Calculated properties

formula	space group	system	expt.	functional	remark	result
2H-carborundum	-	wurtzite starting geometry	SiC (phase not stated): formation enthalpy -65.3 kJ/mol, or -0.338 eV/atom (298 K, marked uncertain)	PBE	doubtful: it includes the strain energy of another functional's geometry	enthalpy of formation -0.23 eV atom⁻¹
HfZr3O8	Pmmm	-	-	LAK	-	hole effective mass (harmonic mean over directions) 1.966 m0
LiNaAs2F12	R-3m	-	-	PET-MAD-S 1.6 (machine-learned potential)	-	enthalpy of formation -2.58 eV atom⁻¹
rhombohedral lithium metaniobate	R3c	-	-	SCAN	-	hole effective mass (harmonic mean over directions) 1.934 m0
Suzuki phase MgLi6F8	-	+2% (110) biaxial strain	-	PBEsol	-	ΔE vs. the undeformed cell 2.772 meV/atom; mean in-plane normal stress in the tension-positive convention 2.421 GPa
NbTa	Cmmm	-	-	PET-OMat-S (machine-learned potential)	without LO-TO splitting	highest-frequency Γ mode without LO–TO splitting 160 cm⁻¹
Y5GaN6	Amm2	-	-	PBEsol	-	electron effective mass 0.30 m0
Ni3Co3Mg2C2	P-4m2	-	-	PET-OMat-S (machine-learned potential)	-	lowest zone-center optical phonon frequency (negative if imaginary) 110.3 cm⁻¹